Compound  Case  Method  Remark  Result
bare Ag(111)  ordered monolayer of the carboxylic acid C13H10O2 (R-COOH → RCOO* + ½ H2, R = biphenyl-4-yl), 3.97 molecules per nm², 2 per cell  rev-vdW-DF2  this kind of calculation missed its lab check; such changes were mostly too negative  change in work function on coating -0.72 eV
bare RuAl(110)  ordered monolayer of the phosphonic acid C6H2F5O3P (R-PO(OH)2 → RPO3H* + ½ H2, R = pentafluorophenyl), 3.19 molecules per nm², 2 per cell  optB88-vdW on rev-vdW-DF2 geometries  this kind of calculation missed its lab check; r2SCAN+rVV10's magnetism here may be an artefact; such changes were mostly too negative; noisy by about 0.05 eV  change in work function on coating -0.29 eV
clean AlN(10-10)  ordered monolayer of the phosphonic acid C11H23O3P (R-PO(OH)2 → RPO3H* + H*, R = undec-10-enyl, H* on a surface anion), 4.32 molecules per nm², 2 per cell  rev-vdW-DF2  this kind of calculation missed its lab check; such changes were mostly too negative; protons moved, so the layer isn't quite the equation's product; the molecules pull a cation off the surface, and may etch it  change in work function on coating (the step in the vacuum level, with no band bending) -0.99 eV
Si(110), with one H on each top Si atom  ordered monolayer of the alkyne C10H18 (Si-H* + R-C≡CH → Si-CH=CHR*, R = octyl), 4.79 molecules per nm², 2 per cell  optB88-vdW on rev-vdW-DF2 geometries  this kind of calculation missed its lab check; such changes were mostly too negative  change in work function on coating (the step in the vacuum level, with no band bending) -1.08 eV